Calculated properties

When Ru on Al's site in wurtzite AlN in P63mc (charge -1, spin 1, about C3v symmetry, nucleus: N with 3 Al at 1.82 to 1.85 Å and 1 Ru at 2.12 Å, 2.12 Å from the atom with the most spin, mean of 3 alike) is calculated with r2SCAN on HSE06 geometries (remark: the ground state is unsure), the C_Q(¹⁴N) is 0.99 MHz and the Voronoi atomic spin population ρ is 0.113 electrons.